DFT results

compound & space group & method & enthalpy of formation [eV/atom] \\
\hline
Cu$_{3}$K$_{3}$S$_{7}$Th$_{2}$ & Cmcm & HSEsol & -1.51 \\